First-principles data

| Compound | Case | Theory | Remark | ¹⁴N isotropic hyperfine coupling constant [MHz] | Axial part b of the ¹⁴N hyperfine interaction (A∥ = a_iso + 2b) [MHz] | ¹⁴N nuclear quadrupole coupling constant [MHz] | Quadrupolar asymmetry parameter η_Q | Voronoi atomic spin population ρ [electrons] | s-orbital spin population in the atom's PAW sphere [electrons] |
|---|---|---|---|---|---|---|---|---|---|
| aluminum nitride | Ni at the Al position (NiAl), charge +1, spin 1, about C3v symmetry, nucleus: N with 4 Al at 1.89 to 1.90 Å, 4.76 Å from the atom with the most spin, mean of 3 alike | HSE | may be spin-contaminated | -0.26 | -0.63 | 0.44 | 0.01 | -0.024 | -0.001 |